First-principles data

the reaction 28/5 CuAl(s) + [CuCl]4(g) → 16/15 Cu9Al4(s) + 4/3 AlCl3(s) | optB88-vdW//rev-vdW-DF2 (remark: this method missed its lab check, putting depositions too far uphill) | electronic reaction energy -6.84 eV | reaction free energy with each gas at 1 bar (200 °C) -5.56 eV | reaction free energy with each gas at 1 bar (300 °C) -5.31 eV | reaction free energy with each gas at 1 bar (400 °C) -5.07 eV
wurtzite-type GaN with beryllium substituted on 25% and tin on 25% of the cation sites, fully relaxed, one Ga$_{24}$Be$_{12}$Sn$_{12}$N$_{48}$ SQS, uniform switching through the layered hexagonal (P6_3/mmc) structure | DFT-r2SCAN (remark: not checked against measurements) | switching barrier 352.5 meV per formula unit | energy of the reversed state relative to the start, with the dopants left in place 12.3 meV per formula unit | spontaneous polarization (half the charge switched along c) 131.8 μC/cm²
wurtzite GaN in No. 186, Si$_{Ga}$-Mg$_{Ga}$, charge 0, C1 symmetry, local vibrational mode: the 7th highest of 9, in a phonon gap | DFT-r2SCAN | share of the mode's kinetic energy (on the defect's Si) 0.31 | share of the mode's kinetic energy (on a nearby Mg) 0.20 | share of the mode's kinetic energy (on an N 1.74 Å from the defect's Si) 0.09 | share of the mode's kinetic energy (on an N 1.79 Å from the defect's Si, the higher in share of 2 such) 0.05 | share of the mode's kinetic energy (on an N 1.78 Å from the defect's Si) 0.05 | share of the mode's kinetic energy (on an N 1.79 Å from the defect's Si, the lower in share of 2 such) 0.05
gaseous SiMeCl, name: chloro(methyl)silicon | binary-encounter-Bethe (BEB) theory on G0W0 levels//ωB97X-D3(BJ) (remark: not checked against measurements) | total electron-impact ionization cross section at 70 eV 10.4 Å² | total electron-impact ionization cross section at 100 eV 9.74 Å² | total electron-impact ionization cross section at 200 eV 7.34 Å² | total electron-impact ionization cross section at 500 eV 4.13 Å² | total electron-impact ionization cross section at 1000 eV 2.46 Å²
amorphous form of In$_2$O$_3$, defect-free, melt-quenched sample 6 | HSE06 ΔSCF on r2SCAN geometries (remark: such values missed their lab check; a learned potential made the glass) | change in the mean binding-energy difference O 1s less In 3d (relative to crystalline In2O3) -0.10 eV
hexagonal Ti$_3$SiC$_2$ in No. 194, Li$_{i}$ defect | DFT-r2SCAN | Bader charge of Li 0.78 e | magnetic moment of Li 0 μB | relaxation volume 8.9 Å³ | shortest Li-Si distance 2.22 Å | shortest Li-Ti distance 2.70 Å
pristine (10-10) surface of wurtzite ZnO, ordered monolayer of the carboxylic acid C7HF5O2 (R-COOH → RCOO* + H*, R = pentafluorophenyl, H* on a surface anion), packing density 3.98 molecules/nm², 2 per supercell | r2SCAN+rVV10 on rev-vdW-DF2 geometries (remark: this kind of calculation missed its lab check; such changes were mostly too negative) | change in work function on coating (the step in the vacuum level, with no band bending) 0.80 eV
amorphous multicomponent oxide with In, Ga and Zn cations in a mole ratio of 3:2:1, In atom (bonded to 5 O at 2.07 to 2.23 Å), defect-free, melt-quenched sample 3 | HSE06 on r2SCAN geometries (remark: such values missed their lab check, which had only other elements; a learned potential made the glass) | quadrupole coupling C_Q of ¹¹⁵In 278 MHz